First-principles data

PtSSe over HfS₂ (S, Pt and Se planes from the bottom up) at the AbC AbC/AbC BcA midpoint stacking, site letters run upward, cations lowercase and anions uppercase, layers constrained to equal in-plane lattice constants
functional: rev-vdW-DF2
remark: not checked against measurements; sensitive to the choice of valence shells
ΔE relative to AbC AbC stacking: 33.60 meV per unit cell
van der Waals gap (distance between facing atomic planes): 3.028 Å

parallel MgCl₂/ZrS₂ bilayer (MgCl₂ on top) halfway between AbC AbC and AbC BcA stacking, site letters run upward, cations lowercase and anions uppercase, layers constrained to equal in-plane lattice constants
functional: LDA
remark: not checked against measurements
ΔE relative to AbC AbC stacking: 16.46 meV per unit cell
van der Waals gap (distance between facing atomic planes): 3.050 Å
dipole potential step (upper vacuum relative to lower vacuum): 115.5 mV